We ran revPBE+D3(BJ) on BaSr3Si4N8 (Cm) (+3% biaxial strain in the (001) plane) and found that its hole eff. mass (directional harmonic avg.) is 0.852 m0. When O₈TaTiV₂ (No. 6) is calculated with DFT (LDA), the density of states N(E) averaged over approximately EF ± 0.4 eV is 0.373 states/eV per atom, the degree of spin polarisation around EF is 86.19 % and the highest spin magnetic moment among all atomic sites is 1.111 μ_B. We ran DFT (r2SCAN) on MnO₆SnTi₂ (No. 146) and found that its highest spin magnetic moment among all atomic sites is 4.498 μ_B. When N₄Ta₃W₃ (No. 99) is calculated with SCAN (remark: doubtful: it includes the strain energy of another functional's geometry), the formation energy is -0.70 eV/atom.